Calculated properties

[r2SCAN-D4/SMD//B3LYP-D4] attack of HF in water that splits the Ga–O bond of the anionic gallium silicate model cluster [Ga(OH)3–OSi(OH)3]⁻, 3 added explicit waters, c(etchant) = 1 mol/L, via initial addition of the new group to the metal (remark: this method missed its lab check; includes the metal's uptake of water; the metal may hold too few waters; forms with a further bridge, which can be much lower, were left out): Gibbs energy of the reactant complex relative to the separated reactants (25 °C) = -17.8 kJ/mol, Gibbs energy of the first transition state relative to the separated reactants (Ga-F forms, 25 °C) = 11.0 kJ/mol, Gibbs energy of the first intermediate relative to the separated reactants (with the bond whole and a new group other than water on the metal, 25 °C) = -29.8 kJ/mol, Gibbs energy of the second transition state relative to the separated reactants (2 H transfers, 25 °C) = 13.4 kJ/mol, Gibbs energy of the second intermediate relative to the separated reactants (with the bond whole and a new group other than water on the metal, 25 °C) = -4.8 kJ/mol, Gibbs energy of the product complex relative to the separated reactants (25 °C) = -17.0 kJ/mol
[LC-ωPBE-D3(BJ)/SMD//B3LYP-D4] Si-Si bond-breaking attack of HF2⁻(aq) on the Si(OH)2F-SiH3 cluster model of silicon, 3 additional explicit water molecules, 1 M etchant, associative mechanism (remark: this method missed its lab check): Gibbs energy of the reactant complex relative to the separated reactants (25 °C) = 14.8 kJ/mol, Gibbs energy of the first transition state relative to the separated reactants (Si-F forms, 25 °C) = 30.3 kJ/mol, Gibbs energy of the first intermediate relative to the separated reactants (adduct, 25 °C) = 15.4 kJ/mol, Gibbs energy of the second transition state relative to the separated reactants (Si-Si breaks, 25 °C) = 87.3 kJ/mol, Gibbs energy of the second intermediate relative to the separated reactants (with the bond broken and a new group on the center, 25 °C) = 61.7 kJ/mol, Gibbs energy of the product complex relative to the separated reactants (25 °C) = -108.0 kJ/mol
[ωB97M-V/C-PCM//B3LYP-D4] two-HF pathway for Si–N cleavage of the silicon nitride model cluster Si(NH2)2(OH)-NHSiH3 in water, with 3 extra water molecules treated explicitly, 1 mol L⁻¹ preassembled etchant, via an associative pathway (remark: this method missed its lab check): Gibbs energy of the reactant complex relative to the separated reactants (25 °C) = -12.2 kJ/mol, Gibbs energy of the first transition state relative to the separated reactants (Si-F forms, 25 °C) = 9.3 kJ/mol, Gibbs energy of the first intermediate relative to the separated reactants (adduct, 25 °C) = -38.4 kJ/mol, Gibbs energy of the second transition state relative to the separated reactants (3 H transfers, 25 °C) = -20.8 kJ/mol, Gibbs energy of the second intermediate relative to the separated reactants (adduct, 25 °C) = -65.2 kJ/mol, Gibbs energy of the third transition state relative to the separated reactants (Si-F forms, 25 °C) = -35.8 kJ/mol
[LC-ωPBE-D3(BJ)/SMD//B3LYP-D4] aqueous Si-N scission with HF as the etching species (Si(CH2SiH3)(OH)2-NHSiH3 cluster for SiCN), 3 additional explicit water molecules, 1 M etchant, associative mechanism (remark: this method missed its lab check): Gibbs energy of the reactant complex relative to the separated reactants (25 °C) = 28.4 kJ/mol, Gibbs energy of the first transition state relative to the separated reactants (Si-F forms, 25 °C) = 53.3 kJ/mol, Gibbs energy of the intermediate relative to the separated reactants (adduct, 25 °C) = -3.2 kJ/mol, Gibbs energy of the second transition state relative to the separated reactants (Si-N breaks, 25 °C) = 2.6 kJ/mol, Gibbs energy of the product complex relative to the separated reactants (25 °C) = -33.2 kJ/mol
[LC-ωPBE-D3(BJ)/SMD//B3LYP-D4] the aqueous cleavage of the Si-O bond of SiF3-OGe(OH)3 (a cluster model of SiGe's oxide) by H3PO4, 3 further explicit waters, etchant at 1 mol/L, associative path (remark: this method missed its lab check): Gibbs energy of the reactant complex relative to the separated reactants (25 °C) = 21.0 kJ/mol, Gibbs energy of the first intermediate relative to the separated reactants (adduct, 25 °C) = 7.4 kJ/mol, Gibbs energy of the second transition state relative to the separated reactants (Si-O forms, 25 °C) = 21.5 kJ/mol, Gibbs energy of the second intermediate relative to the separated reactants (adduct, 25 °C) = 8.2 kJ/mol, Gibbs energy of the third transition state relative to the separated reactants (H transfer, 25 °C) = 22.4 kJ/mol, Gibbs energy of the third intermediate relative to the separated reactants (adduct, 25 °C) = 16.3 kJ/mol
[ωB97M-V/C-PCM//B3LYP-D4] H3PO4-promoted hydrolytic cleavage of the Si–N bond of Si(OSiH3)(NH2)2-NHSiH3 (a cluster representing silicon oxynitride) in water, 3 additional explicit water molecules, 1 M etchant, associative mechanism (remark: this method missed its lab check): Gibbs energy of the reactant complex relative to the separated reactants (25 °C) = 9.7 kJ/mol, Gibbs energy of the first intermediate relative to the separated reactants (adduct, 25 °C) = -14.9 kJ/mol, Gibbs energy of the second transition state relative to the separated reactants (2 H transfers, 25 °C) = 10.9 kJ/mol, Gibbs energy of the second intermediate relative to the separated reactants (adduct, 25 °C) = -38.0 kJ/mol, Gibbs energy of the third transition state relative to the separated reactants (Si-O forms, 25 °C) = 6.1 kJ/mol, Gibbs energy of the third intermediate relative to the separated reactants (adduct, 25 °C) = -29.6 kJ/mol
[PBE0-D3(BJ)/SMD//B3LYP-D4] the aqueous cleavage of the Ga-O bond of [Ga(OH)3-OSi(OH)3]⁻ (a cluster model of a silicate of Ga) by HCl, 3 further explicit waters, etchant at 1 mol/L, its parts already together, a path on which the metal first binds the new group (remark: this method missed its lab check; includes the metal's uptake of water; the metal may hold too few waters; forms with a further bridge, which can be much lower, were left out): Gibbs energy of the reactant complex relative to the separated reactants (25 °C) = -38.6 kJ/mol, Gibbs energy of the intermediate relative to the separated reactants (with the bond whole and a new group other than water on the metal, 25 °C) = -51.0 kJ/mol, Gibbs energy of the second transition state relative to the separated reactants (Ga-O breaks and H transfer, 25 °C) = -6.9 kJ/mol, Gibbs energy of the product complex relative to the separated reactants (25 °C) = -39.9 kJ/mol
[LC-ωPBE-D3(BJ)/SMD//B3LYP-D4] HF2⁻-induced Si–Si bond breaking in water at a Si(OH)F-Si edge position of the H-passivated Si10 cage mimicking Si(100), 3 additional explicit water molecules, 1 M etchant, associative mechanism (remark: this method missed its lab check): Gibbs energy of the reactant complex relative to the separated reactants (25 °C) = 17.3 kJ/mol, Gibbs energy of the first transition state relative to the separated reactants (Si-F forms, 25 °C) = 38.0 kJ/mol, Gibbs energy of the first intermediate relative to the separated reactants (adduct, 25 °C) = 13.7 kJ/mol, Gibbs energy of the second transition state relative to the separated reactants (Si-Si breaks, 25 °C) = 58.0 kJ/mol, Gibbs energy of the second intermediate relative to the separated reactants (with the bond broken and a new group on the center, 25 °C) = 49.8 kJ/mol, Gibbs energy of the third transition state relative to the separated reactants (H transfer, 25 °C) = 49.9 kJ/mol
[r2SCAN-D4/SMD//B3LYP-D4] aqueous cleavage of the Si-C bond of Si(OH)3-CH2NH2 (a cluster model of a low-k film, as made or after a plasma) by OH⁻, 3 additional explicit water molecules, 1 M etchant, associative mechanism (remark: this method missed its lab check): Gibbs energy of the reactant complex relative to the separated reactants (25 °C) = -20.4 kJ/mol, Gibbs energy of the first transition state relative to the separated reactants (Si-O forms, 25 °C) = 58.4 kJ/mol, Gibbs energy of the intermediate relative to the separated reactants (adduct, 25 °C) = 33.2 kJ/mol, Gibbs energy of the second transition state relative to the separated reactants (Si-C breaks and H transfer, 25 °C) = 83.9 kJ/mol, Gibbs energy of the product complex relative to the separated reactants (25 °C) = -133.6 kJ/mol
[r2SCAN-D4/SMD//B3LYP-D4] the aqueous cleavage of the Si-C bond of Si(OH)2F-CH2SiH3 (a cluster model of SiC or SiCO) by HF, 3 further explicit waters, etchant at 1 mol/L, direct path with no adduct (remark: this method missed its lab check): Gibbs energy of the reactant complex relative to the separated reactants (25 °C) = 12.3 kJ/mol, Gibbs energy of the transition state relative to the separated reactants (Si-F forms, Si-C breaks and 3 H transfers, 25 °C) = 138.7 kJ/mol, Gibbs energy of the product complex relative to the separated reactants (25 °C) = -77.3 kJ/mol
[r2SCAN-D4/SMD//B3LYP-D4] HF-induced Hf–O bond scission in HfF3-OSi(OH)3 (a cluster representing hafnium silicate) in water, 3 added explicit waters, c(etchant) = 1 mol/L, via initial addition of the new group to the metal (remark: this method missed its lab check; includes the metal's uptake of water; the metal may hold too few waters; forms with a further bridge, which can be much lower, were left out): Gibbs energy of the reactant complex relative to the separated reactants (25 °C) = -81.1 kJ/mol, Gibbs energy of the first transition state relative to the separated reactants (Hf-F forms, 25 °C) = -39.2 kJ/mol, Gibbs energy of the first intermediate relative to the separated reactants (with the bond whole and a new group other than water on the metal, 25 °C) = -47.0 kJ/mol, Gibbs energy of the second intermediate relative to the separated reactants (with the bond whole and a new group other than water on the metal, 25 °C) = -82.9 kJ/mol, Gibbs energy of the third intermediate relative to the separated reactants (with the bond whole and a new group other than water on the metal, 25 °C) = -91.8 kJ/mol, Gibbs energy of the fourth transition state relative to the separated reactants (Hf-O breaks, 25 °C) = -69.4 kJ/mol
[LC-ωPBE-D3(BJ)/SMD//B3LYP-D4] Si-C cleavage by F⁻(aq) in Si(OH)2F-CH2SiH3 (cluster model for SiC or SiCO), 3 additional explicit water molecules, 1 M etchant, associative mechanism (remark: this method missed its lab check): Gibbs energy of the reactant complex relative to the separated reactants (25 °C) = 21.1 kJ/mol, Gibbs energy of the first transition state relative to the separated reactants (Si-F forms, 25 °C) = 44.8 kJ/mol, Gibbs energy of the intermediate relative to the separated reactants (adduct, 25 °C) = 27.6 kJ/mol, Gibbs energy of the second transition state relative to the separated reactants (Si-C breaks and H transfer, 25 °C) = 162.8 kJ/mol, Gibbs energy of the product complex relative to the separated reactants (25 °C) = -65.7 kJ/mol
[ωB97M-V/SMD//B3LYP-D4] Si(OH)2O(SiH2O) ring + HF2⁻ reaction (aqueous, Si-O cleavage at Si(OH)2-O, strained SiO2 cluster model), 3 additional explicit water molecules, 1 M etchant, associative mechanism (remark: this method missed its lab check): Gibbs energy of the reactant complex relative to the separated reactants (25 °C) = 8.7 kJ/mol, Gibbs energy of the first transition state relative to the separated reactants (Si-F forms and H transfer, 25 °C) = 18.9 kJ/mol, Gibbs energy of the intermediate relative to the separated reactants (adduct, 25 °C) = -34.3 kJ/mol, Gibbs energy of the second transition state relative to the separated reactants (Si-O breaks and H transfer, 25 °C) = -33.1 kJ/mol, Gibbs energy of the product complex relative to the separated reactants (25 °C) = -100.1 kJ/mol
[ωB97M-V/C-PCM//B3LYP-D4] the aqueous cleavage of the Si-C bond of Si(CH2SiH3)F2-CH2SiH3 (a cluster model of SiC or SiCO) by OH⁻, 3 further explicit waters, etchant at 1 mol/L, associative path (remark: this method missed its lab check): Gibbs energy of the reactant complex relative to the separated reactants (25 °C) = 40.7 kJ/mol, Gibbs energy of the first transition state relative to the separated reactants (Si-O forms and H transfer, 25 °C) = 41.0 kJ/mol, Gibbs energy of the intermediate relative to the separated reactants (adduct, 25 °C) = -30.4 kJ/mol, Gibbs energy of the second transition state relative to the separated reactants (Si-C breaks and H transfer, 25 °C) = 88.2 kJ/mol, Gibbs energy of the product complex relative to the separated reactants (25 °C) = -107.7 kJ/mol
[LC-ωPBE-D3(BJ)/SMD//B3LYP-D4] Si–O bond cleavage by aqueous F⁻ in the low-k organosilicate cluster model Si(CH3)3-OH, 3 additional explicit water molecules, 1 M etchant, associative mechanism (remark: this method missed its lab check): Gibbs energy of the reactant complex relative to the separated reactants (25 °C) = 30.2 kJ/mol, Gibbs energy of the first transition state relative to the separated reactants (Si-F forms, 25 °C) = 91.4 kJ/mol, Gibbs energy of the intermediate relative to the separated reactants (adduct, 25 °C) = 76.8 kJ/mol, Gibbs energy of the second transition state relative to the separated reactants (Si-O breaks, 25 °C) = 105.7 kJ/mol, Gibbs energy of the product complex relative to the separated reactants (25 °C) = 78.7 kJ/mol
[PBE0-D3(BJ)/SMD//B3LYP-D4] rupture of the Si–N linkage of the SiF2-NH moiety in a ring-shaped silicon nitride model cluster, SiF2NH(SiH2NH)2, by HF in water, 3 additional explicit water molecules, 1 M etchant, associative mechanism (remark: this method missed its lab check): Gibbs energy of the reactant complex relative to the separated reactants (25 °C) = 27.1 kJ/mol, Gibbs energy of the first transition state relative to the separated reactants (Si-F forms and H transfer, 25 °C) = 54.6 kJ/mol, Gibbs energy of the first intermediate relative to the separated reactants (adduct, 25 °C) = 18.5 kJ/mol, Gibbs energy of the second transition state relative to the separated reactants (2 H transfers, 25 °C) = 32.8 kJ/mol, Gibbs energy of the second intermediate relative to the separated reactants (adduct, 25 °C) = -7.4 kJ/mol, Gibbs energy of the third transition state relative to the separated reactants (Si-O forms, 25 °C) = 18.0 kJ/mol